Simulation summary

Ti3W5 [Im-3m] by PET-OMAD-S (machine-learned potential) (remark: without LO-TO splitting) -> maximum zone-center phonon frequency (no LO-TO splitting) 293 cm^-1
tetragonal H$_{2}$SeSr$_{2}$ [I4/mmm, #139] by r2SCAN (remark: doubtful) -> directionally averaged hole effective mass (harmonic mean) 0.934 m_e
SrRuCdH6 [R3m] by PBEsol -> V/N 11 Å³ per atom
tetragonal Sc$_{2}$Si [P4/nmm, #129] by PET-OMat-S (machine-learned potential) -> V/N 20 Å³ per atom
trigonal C$_{5}$NbSi$_{3}$Ta [P3m1, #156], external pressure of 4.5 GPa by LDA (remark: doubtful: the average over energy may be far from the value at the Fermi level itself, and can even change the other way) -> density of states within about 0.2 eV of the Fermi energy 0.355 states/eV per atom
rhombohedral BaCu$_{2}$Sn [R$\bar{3}$m, #166], lattice fixed to that of BaAu$_{2}$Sn by r2SCAN -> mean nearest-neighbour (NN) spacing 2.860 Å, mean bond length between the Cu site and its 10 nearest neighbours 3.111 Å
trigonal Ag$_{2}$Cd$_{2}$P$_{4}$Sr$_{3}$ [P$\bar{3}$m1, #164] by HSEsol -> calculated minimum direct band gap 0.673 eV
BeZnSn2N4 [I-4] by r2SCAN -> directionally averaged hole effective mass (harmonic mean) 0.286 m_e